When a cobalt atom occupying a gallium lattice site in beta-gallium oxide (space group #12) (charge -1, spin 3/2, on the Ga site with 6 O at a mean 2.00 Å, about Cs symmetry, nucleus: Co with 6 O at 2.00 to 2.18 Å, part of the defect and with the most spin) is calculated with PBEsol on HSE06 geometries (remark: not checked against measurements), the quadrupolar coupling constant C_Q of ⁵⁹Co is -110 MHz.